We ran rev-vdW-DF2 on SiH2OC(CF3)(CHC(CF3)(O)) adsorbed on the Ir(100) surface and found that its net Bader charge on the adsorbate is -0.27 e, its work function change on adsorption (one adsorbate per 1.86 nm²) is 0.07 eV and its highest harmonic wavenumber of the adsorbate is 2967 cm-1.
When Ru(acac)2(CO)2 adsorbed on Ru(0001) precovered with 13.2 Al per nm² (1.59 nm² cell, acac: acetylacetonate) is calculated with rev-vdW-DF2 (remark: the surface itself rearranges; the search may have missed a lower arrangement of the layer), the net Bader charge on the adsorbate is -4.93 e and the work function change on adsorption is -0.46 eV.
When H2 adsorbed on (112)-oriented, Si-terminated tetragonal WSi2 after prior adsorption of 7.2 F atoms/nm² (lateral cell area: 1.24 nm²) is calculated with rev-vdW-DF2 (remark: the surface itself rearranges; may include a further rebuilding of the surface), the net Bader charge on the adsorbate is 0.01 e, the work function change on adsorption is -0.03 eV and the highest harmonic wavenumber of the adsorbate is 4266 cm-1.
We ran rev-vdW-DF2 on AlH(CH3) on Cp-covered Al3Sc(111) (mixed Al/Sc termination, initially 3.0 Cp ligands per nm²) (lateral cell area: 2.03 nm²) (remark: the surface itself rearranges; may include a further rebuilding of the surface) and found that its net Bader charge on the adsorbate is -0.26 e, its work function change on adsorption is 0.04 eV and its highest harmonic wavenumber of the adsorbate is 3045 cm-1.
When SiH3SiH2SiH2 adsorbed at 2.9 PF3 nm⁻² precoverage on the Ni-terminated δ-Ni2Si(100) surface (axes b<a<c) (lateral cell area: 1.05 nm²) is calculated with rev-vdW-DF2 (remark: the layer rearranges into a higher form than its reference, and a lower one may exist; an adsorbate has partly split), the net Bader charge on the adsorbate is 0.45 e, the work function change on adsorption is -0.25 eV and the highest harmonic wavenumber of the adsorbate is 2213 cm-1.
When atomic N adsorbed on bare GaSb(110) (coverage 0.63 per nm²) is calculated with r²SCAN+rVV10 (remark: a bond of the surface opens), the net Bader charge on the adsorbate is -1.52 e, the vacuum level shift on adsorption is -0.08 eV and the magnitude of the adsorbate's Hirshfeld spin moment is 0.13 μB.
When Si(OEt)4 adsorbed on fluorinated rutile SnO2(110), with 4.7 terminal F and 4.7 bridging F per nm² (coverage 0.78 × 10¹⁴ cm⁻², molecular state) is calculated with r²SCAN+rVV10 (remark: the gap nearly closes, so it's sensitive to the cell and method), the net Bader charge on the adsorbate is 0.20 e and the vacuum level shift on adsorption is -1.31 eV.
When Al(C2H5)Cl on the Al-terminated (110) surface of D0₂₃ ZrAl3 is calculated with rev-vdW-DF2, the net Bader charge on the adsorbate is -0.57 e, the work function change on adsorption (one adsorbate per 1.47 nm²) is 0.07 eV and the highest harmonic wavenumber of the adsorbate is 2982 cm-1.